With r²SCAN, we obtain for Cr6SiSn (space group No. 147) (remark: doubtful) a crystal density of 7.703 g/cm^3 and a mean nearest-neighbour (NN) spacing of 2.320 angstrom.
Calculations on K2PdSe2 (space group Cmc21) with GGA-PBEsol yield a crystal density of 4.174 g/cm^3, a mean nearest-neighbour (NN) spacing of 2.791 angstrom, a lattice constant a of 3.767 angstrom, a b-axis lattice constant of 11.87 angstrom, a lattice constant c of 12.19 angstrom and a first-shell ⟨d⟩ at the K site of 3.378 angstrom.